First-principles data

Calculations on Hf6P3S5Se (Cm) with PET-OMat-S (machine-learned potential) (remark: doubtful: it includes the strain energy of another functional's geometry) yield a formation enthalpy of -1.44 eV atom⁻¹. Calculations on Y4InGa3Al8 (I4/mmm) with MACE-MPA-0 (machine-learned potential) yield a formation enthalpy of -0.43 eV atom⁻¹. Calculations on Pb2SeSnTe2 (P3m1) with SCAN (remark: doubtful: it includes the strain energy of another functional's geometry) yield a formation enthalpy of -0.39 eV atom⁻¹. With PET-OMat-S (machine-learned potential), we obtain for OsRu3Ta12 (I4/mmm) a formation enthalpy of -0.27 eV atom⁻¹. Calculations on SrIr4In6 (I-42m) with PBEsol yield a formation enthalpy of -0.20 eV atom⁻¹. Calculations on Al4GaInP2Sb4 (Cm) with r2SCAN yield a formation enthalpy of -0.34 eV atom⁻¹. Calculations on Al3As2GaSb2 (Pm) with r2SCAN yield a formation enthalpy of -0.40 eV atom⁻¹. With PBEsol, we obtain for Mg4TiIn (Amm2) a formation enthalpy of 0.07 eV atom⁻¹. With HSE06, we obtain for Co4Fe3MnNi8 (Pmm2) (remark: doubtful: the cell isn't fully relaxed) a formation enthalpy of -0.23 eV atom⁻¹. Calculations on CrN2Nb2Ta (P4/nmm) with HSE06 (remark: doubtful: it includes the strain energy of another functional's geometry) yield a formation enthalpy of -0.65 eV atom⁻¹. With vdW-DF2, we obtain for Cu8Rh (I4/mmm) (remark: doubtful: it includes the strain energy of another functional's geometry) a formation enthalpy of 0.10 eV atom⁻¹. With HSE06, we obtain for Cu2RhTi (I4/mmm) (remark: doubtful: it includes the strain energy of another functional's geometry) a formation enthalpy of -0.44 eV atom⁻¹.